Simulation summary

tetragonal BaWO4, neutral V_O center, O-rich conditions by r2SCAN -> formation energy E_f 5.53 eV
CaSiF6 in Fm-3m by r2SCAN+U, scaled to measurement -> Mn²⁺ emission energy (r2SCAN+U) 2.51 eV
Sr3SiO5 in I4/mcm, (112) slab by r2SCAN -> non-dissociative H2O adsorption energy with the r2SCAN functional -1.03 eV
NbSe3 in P21/m by r2SCAN+D4 -> computed energy gap 0.00 eV; vs lab value: band gap 0 eV (a metal, no gap)